Computed values

Q: What does r2SCAN+U give for cubic GeWO4 (P2_13)?
A: The net spin moment is 0.00 μB/atom.

Task: estimate the r2SCANh result for hexagonal BaTaNbO6 (P6_3).
Answer: net spin moment 0.00 μB/atom

Task: estimate the r²SCAN result for monoclinic Cu5Al9TiS20 (Cm) (remark: the magnetic order is undecided).
Answer: net spin moment 0.00 μB/atom

Q: What does r2SCAN+rVV10 give for triclinic (NOF2)(BF4) (P1)?
A: The net spin moment is 0.00 μB/atom.

Task: estimate the r²SCAN result for ScMnPt2 (P4/mmm).
Answer: net spin moment 0.00 μB/atom

Q: What does r2SCAN+rVV10 give for tetragonal ordered Mg0.5Zn0.5S (P-4m2)?
A: The net spin moment is 0.00 μB/atom.

Q: What does r²SCAN give for triclinic Ba2Te7O16 (P1)?
A: The net spin moment is 0.00 μB/atom.

Task: estimate the r²SCAN result for cubic Ba2ZrTiO6 (Fm-3m).
Answer: net spin moment 0.00 μB/atom

Q: What does r²SCAN give for hexagonal scandium selenite (P6_3/m)?
A: The net spin moment is 0.00 μB/atom.

Q: What does GGA-PBEsol give for D022 TaNi3?
A: The net spin moment is 0.00 μB/atom.

Q: What does r²SCAN give for orthorhombic TaW2C2N (Amm2)?
A: The net spin moment is 0.00 μB/atom.

Q: What does rev-vdW-DF2 give for monoclinic Cs4Ba3Bi(CO3)4SeF3 (Pm)?
A: The net spin moment is 0.00 μB/atom.

Q: What does GGA-PBEsol give for hexagonal ordered Ba0.5Ca0.5Ag5 (P6/mmm)?
A: The net spin moment is 0.00 μB/atom.

Q: What does r²SCAN give for orthorhombic zirconium(IV) nitride (Cmcm)?
A: The net spin moment is 0.00 μB/atom.

Task: estimate the r²SCAN result for Rb2CdZn2Se4 (Ibam).
Answer: net spin moment 0.00 μB/atom

Task: estimate the r2SCAN+D4 result for rhombohedral Mo3P2Te2 (R3m).
Answer: net spin moment 0.00 μB/atom